Computed values

Ge6 Nb1 Ta2 in C222, No. 21, vanadium replacing Ta, 1 in 8 / r2SCAN meta-GGA / substitution energy 0.33 eV
Sn2Ge3Si3 in P3m1, Ga substituting for Ge (site 3 of 3), 1 in 12 / PBE+rVV10L (remark: doubtful: it includes the strain energy of another functional's geometry) / substitution energy 0.08 eV
O6 Pb2 Ti1 Zr1 in Pm, No. 6, F_{O} center (next to 2 Zr), 1 in 18 / AM05 (remark: doubtful: it includes the strain energy of another functional's geometry) / substitution energy -0.13 eV
Hg1 Te1 in P3221, No. 154, As_{Te} center, 1 in 12 / DFT (PBE) / substitution energy 0.90 eV
Cu1 P3 Si2 in P3m1, No. 156, As_{P} center (next to 4 Si), 1 in 12 / PBE+D3 (remark: doubtful: it includes the strain energy of another functional's geometry) / substitution energy 0.39 eV
SnSi5C6 in P3m1, N substituting for C (site 2 of 6), 1 in 24 / r2SCAN meta-GGA / substitution energy 0.14 eV
Mo1 Te4 Ti1 in P-6m2, No. 187, Bi_{Te} center (next to 3 Ti), 1 in 16 / MACE-MPA-0 (machine-learned potential) (remark: doubtful: it includes the strain energy of another functional's geometry) / substitution energy 0.94 eV
TaWSi4 in Cmmm, V substituting for Ta, 1 in 6 / PET-OMAD-S (machine-learned potential) / substitution energy -0.18 eV
Ga2Al3As4Sb in Cm, Sn substituting for Ga (next to 1 As and 3 Sb), 1 in 6 / PET-MAD-S 1.6+D3(BJ) (machine-learned potential) / substitution energy 0.90 eV
ordered Ta0.5Nb0.5Ru in P4/mmm, No. 123, Hf_{Ta} center, 1 in 8 / PET-MAD-S 1.6 (machine-learned potential) / substitution energy -0.66 eV
Cd3SSeTe in P3m1, Zn substituting for Cd (site 6 of 6), 1 in 18 / DFT-LDA (remark: doubtful: it includes the strain energy of another functional's geometry) / substitution energy 0.11 eV
ordered Mg0.5Zn0.5O in P3m1, No. 156, In_{Mg} center (site 1 of 2), 1 in 8 / PET-MAD-S 1.6 (machine-learned potential) / substitution energy 3.51 eV
TaNb3C4 in Pmm2, Mo substituting for Ta, 1 in 4 / PET-OMAD-S (machine-learned potential) / substitution energy 1.18 eV
ordered Ga0.5Al0.5Sb in Pm, No. 6, In_{Ga} center (site 2 of 3), 1 in 6 / DFT-LDA (remark: doubtful: it includes the strain energy of another functional's geometry) / substitution energy 0.14 eV
In3PSb2 in P3m1, Sn substituting for In (next to 4 Sb), 1 in 12 / DFT (PBEsol) / substitution energy 0.51 eV
Cl1 Li1 in P3m1, No. 156, Br_{Cl} center, 1 in 18 / DFT (PBE) / substitution energy 0.48 eV
TiSi2O6 in C2, P substituting for O (site 3 of 3), 1 in 24 / SevenNet-0+D3(BJ) (machine-learned potential) / substitution energy 5.72 eV
HfZrTiN3 in P3m1, Nb substituting for Ti, 1 in 4 / r2SCAN meta-GGA / substitution energy 1.37 eV
HfZr4N5 in I4/m, Cl substituting for N (next to 2 Hf and 4 Zr), 1 in 20 / MACE-MPA-0 (machine-learned potential) / substitution energy 4.03 eV
Se1 Te1 W1 in Cm, No. 8, Nb_{W} center (next to 1 Se and 5 Te), 1 in 8 / DFT-LDA (remark: doubtful: it includes the strain energy of another functional's geometry) / substitution energy -1.02 eV
ordered In0.5Ga0.5Te in R-3m, No. 166, Zn_{Ga} center, 1 in 7 / PET-MAD-S 1.6 (machine-learned potential) / substitution energy -0.16 eV
S3 Se1 V1 W1 in P3m1, No. 156, Sb_{V} center, 1 in 4 / r2SCAN+rVV10 (remark: doubtful: it includes the strain energy of another functional's geometry) / substitution energy 5.03 eV
cubic SiP2, B_{P} center, 1 in 16 / DFT (PBE) (remark: doubtful: it includes the strain energy of another functional's geometry) / substitution energy 1.70 eV
kesterite-type Cu2ZnSnS4, Sb_{Sn} center, 1 in 4 / RPBE (remark: doubtful: it includes the strain energy of another functional's geometry) / substitution energy 1.11 eV
alpha-quartz SiO2 in P3121, F substituting for O, 1 in 18 / rSCAN (remark: doubtful: it includes the strain energy of another functional's geometry) / substitution energy 3.38 eV
Hf1 O2 in P-3m1, No. 164, Se_{O} center, 1 in 18 / SevenNet-0+D3(BJ) (machine-learned potential) / substitution energy 3.68 eV
MoCo2 in Fd-3m, Cu substituting for Co, 1 in 16 / DFT (PBEsol) / substitution energy 0.51 eV
As1 Cu3 Se4 in I-42m, No. 121, Sn_{As} center, 1 in 4 / DFT (PBEsol) / substitution energy -1.07 eV
Co3 Ni1 Si8 in Pm-3m, No. 221, Al_{Si} center, 1 in 16 / DFT (PBEsol) (remark: doubtful: it includes the strain energy of another functional's geometry) / substitution energy 0.22 eV
W3GeSi5 in Fmm2, Bi substituting for Si (next to 3 Ge, 2 Si and 5 W), 1 in 15 / PET-OMAD-S (machine-learned potential) / substitution energy 4.07 eV
AlB2-type YB2 in P6/mmm, No. 191, Zr_{Y} center, 1 in 8 / LAK (remark: doubtful: it includes the strain energy of another functional's geometry) / substitution energy -1.09 eV
BaSrPt2As2 in P-3m1, Lu substituting for Ba, 1 in 4 / DFT (PBEsol) / substitution energy 0.35 eV